DFT (LDA) run on BC8 Ge finished: density of states N(E) averaged over approximately EF ± 0.2 eV = 0.241 states/eV per atom
AM05 run on Cd4SnS5 [I4/mmm] finished: density of states N(E) averaged over approximately EF ± 0.2 eV = 0.107 states/eV per atom
r2SCAN-L run on W4Mo3 [I4/mmm] (remark: doubtful) finished: density of states N(E) averaged over approximately EF ± 0.2 eV = 0.476 states/eV per atom
DFT-PBEsol run on CuAu2Sb [Pmmm] (remark: doubtful) finished: density of states N(E) averaged over approximately EF ± 0.2 eV = 0.383 states/eV per atom, average Fermi velocity = 9.362 10⁵ m/s
optPBE-vdW run on Ag2Se3 [R-3m] finished: density of states N(E) averaged over approximately EF ± 0.2 eV = 0.536 states/eV per atom
PBEsol+D3(BJ)-ATM run on Sc3Au2Ga4 [C2/m] finished: density of states N(E) averaged over approximately EF ± 0.2 eV = 0.547 states/eV per atom
DFT (LDA) run on Ce3ZnN [P4/mmm] finished: density of states N(E) averaged over approximately EF ± 0.2 eV = 2.373 states/eV per atom
DFT-r2SCAN run on beta-MoNi4, +1.5% uniaxial strain along [110], other dimensions held finished: density of states N(E) averaged over approximately EF ± 0.2 eV = 0.986 states/eV per atom, total energy per atom referenced to zero strain = 2.627 meV atom⁻¹, uniaxial stress (tension positive) = 5.307 GPa
DFT-PBEsol run on Mg2HfAl [P4/mmm], on the lattice of Mg2HfIn finished: density of states N(E) averaged over approximately EF ± 0.2 eV = 0.453 states/eV per atom, average Fermi velocity = 5.128 10⁵ m/s
AM05 run on PtAg6 [I4/mmm] finished: density of states N(E) averaged over approximately EF ± 0.2 eV = 0.316 states/eV per atom
HSEsol run on Au2CoSn [Fm-3m] (remark: not the ground state) finished: density of states N(E) averaged over approximately EF ± 0.2 eV = 0.292 states/eV per atom, spin polarization near the Fermi level = -40.83 %, maximum site-projected spin moment = 2.289 Bohr magnetons
BLYP run on Ir5Ni [Amm2], at 2 GPa finished: density of states N(E) averaged over approximately EF ± 0.2 eV = 1.349 states/eV per atom
DFT-PBEsol run on Mg2Sc2Li [I4/mmm] finished: density of states N(E) averaged over approximately EF ± 0.2 eV = 1.026 states/eV per atom
SCAN run on PtPdSi2 [P21/m], +3.6% biaxial strain in the (010) plane finished: density of states N(E) averaged over approximately EF ± 0.2 eV = 0.268 states/eV per atom
DFT-PBEsol run on Y4AlS3 [I4/mmm] finished: density of states N(E) averaged over approximately EF ± 0.2 eV = 0.301 states/eV per atom, shear modulus (VRH average) = 50.51 GPa, E_Hill = 126.0 GPa, c11 = 203.3 GPa, c12 = 24.59 GPa, c13 = 20.43 GPa
DFT-PBEsol run on HfPd2In [P4/mmm], -0.8% biaxial strain in the (001) plane finished: density of states N(E) averaged over approximately EF ± 0.2 eV = 0.502 states/eV per atom, average Fermi velocity = 4.245 10⁵ m/s, total energy per atom referenced to zero strain = 1.349 meV atom⁻¹, average in-plane normal stress (+ tensile, − compressive) = -1.357 GPa